Calculated properties

- ZnCdMnNbO6 [P1, #1], ferromagnetic: HISS largest atomic spin magnetic moment 3.468 μ_B
- Nb3V [Cmcm, #63], uniaxial [001] strain of -3%, laterally clamped: BEEF-vdW calculated bandgap 0.00 eV
- MgLa3Ru [Pm-3m]: r2SCAN-L E_f -0.18 eV per atom
- MoCr3 [Cmcm, #63]: DFT (PBEsol) density of states N(E) averaged over approximately EF ± 0.2 eV 0.769 states/eV per atom
- NiOF3 [C2/m, #12], -1.6% [010] uniaxial strain: r2SCAN+rVV10 largest atomic spin magnetic moment 2.045 μ_B, σ (uniaxial, tension positive) -1.817 GPa
- nickel phosphorus trisulfide (NiPS3) [C2/m, #12], uniaxial [100] strain of +3%, laterally clamped: DFT-LDA (remark: doubtful: the gap is so narrow that the bands may be inverted) harmonic mean of the directional hole effective masses 0.710 m_e
- sodium thioarsenate (Na3AsS4) [I-42m, #121]: r2SCAN meta-GGA E_f -0.87 eV per atom
- Ta8GaP3 [P422, #89]: SevenNet-l3i5 (machine-learned potential) frequency of the lowest Γ-point optical mode (negative values denote imaginary frequencies) 60.33 1/cm